Computed values

- CuCo2Fe3(PO4)6 [P1]: r²SCAN+U saturation magnetisation μ_0M_s 0.14 T, spin polarization at the Fermi level 100 %
- NiRh$_4$Zn$_5$ [P4/mmm]: r2SCAN unscreened Drude plasma energy 5.90 eV, unscreened plasma energy (minimum over polarisation directions) 4.79 eV, lowest plasmon energy ħω_pl 18.70 eV, localized surface plasmon resonance quality factor −ε$_1$/ε$_2$ at 633 nm 0.19, α$_s$ (opaque sample) 36 %, light transmittance τ$_v$ of a 10 nm layer 30 %
- Cr4Se3S3 [R3]: r2SCAN bandgap pressure coefficient α$_P$ -0.1 meV/GPa, calculated volumetric deformation potential of the energy gap 0.01 eV, calculated direct-gap volume deformation potential a$_V$ 0.01 eV, logarithmic derivative of the magnetic moment with respect to volume 0.45, incompressibility K 66.6 GPa
- Mg$_2$MnNpO$_8$ [Cmmm]: HSE06 calculated band-gap energy 0.53 eV
- CsAg$_2$Br$_2$F [P2$_1$/m]: HSE06 calculated lowest direct bandgap 2.83 eV, calculated band gap including spin-orbit coupling 2.71 eV
- Fr$_2$SnSeS$_2$ [C2/m]: r²SCAN+rVV10 mean atoms-in-molecules (AIM) basin volume for Fr 44.7 Å^3, mean atoms-in-molecules (AIM) basin volume for Sn 19.8 Å^3, mean atoms-in-molecules (AIM) basin volume for Se 44.8 Å^3, mean atoms-in-molecules (AIM) basin volume for S 37.4 Å^3
- PN4H8Cl [Pbcn]: r²SCAN+rVV10 ratio of bulk to shear moduli (K/G) 2.29, longitudinal sound velocity 4.18 km s⁻¹, S-wave velocity V$_S$ 2.20 km s⁻¹, average speed of sound 2.46 km s⁻¹, θ$_{Debye}$ 342 K, glass limit of κ$_{lat}$ 1.0 W/mK
- C$_{11}$H$_6$Cl$_2$FN [P$\bar{1}$]: r²SCAN+rVV10 avg. Bader charge (C) 0.17 e, avg. Bader charge (H) 0.09 e, avg. Bader charge (N) -1.33 e, avg. Bader charge (Cl) -0.23 e, avg. Bader charge (F) -0.69 e
- C$_{12}$H$_{12}$N$_2$O$_5$ [P$\bar{1}$]: r2SCAN r2SCAN band gap without spin-orbit coupling 2.67 eV
- LaGdO$_2$Te [I4mm]: r2SCAN net magnetic moment μ 0.00 μ_B/atom
- BaPtCu [P$\bar{6}$m2]: r2SCAN product of resistivity and electron mean free path along the least favourable axis 56.1 ×10⁻¹⁶ Ω m²
- BaZr2N3 [Immm]: r2SCAN Im ε$_{inter}$ at ħω = 3 eV 4.3, Im ε$_{inter}$ at ħω = 5 eV 7.1